First-principles data

We ran DFT-r2SCAN on orthorhombic NiTmO3 (Pnma) and found that its bulk elastic modulus is 209 GPa.

When triclinic VS2I2 (P-1) is calculated with r2SCAN+D4, the bulk elastic modulus is 18 GPa.

When Na3MoCl6 (P-31c) is calculated with r2SCAN+rVV10, the bulk elastic modulus is 24 GPa.

When rhombohedral ZrScN2 (R-3m) is calculated with DFT-r2SCAN, the bulk elastic modulus is 237 GPa.

We ran DFT-r2SCAN on orthorhombic Sc4Te3 (Cmmm) and found that its bulk elastic modulus is 58 GPa.

When TiSn2O6 (P42/mnm) is calculated with r2SCAN+rVV10, the bulk elastic modulus is 222 GPa.

When triclinic WCd3Hg8Te12 (P1) is calculated with r2SCAN+rVV10, the bulk elastic modulus is 39 GPa.

When rhombohedral MnSrLi3N3 (R-3) is calculated with DFT-r2SCAN, the bulk elastic modulus is 87 GPa.